DFT results

## Sc4Bi2SbAs [P2/m]
r²SCAN+rVV10 results
field gradient Vzz (Sb): -0.34 ×10²¹ V/m²
field gradient's asymmetry (Sb): 0.34
quadrupole coupling size (Sb): 4.49 MHz
highest NQR line (Sb): 1.32 MHz
field gradient Vzz (As): 0.52 ×10²¹ V/m²
field gradient's asymmetry (As): 0.76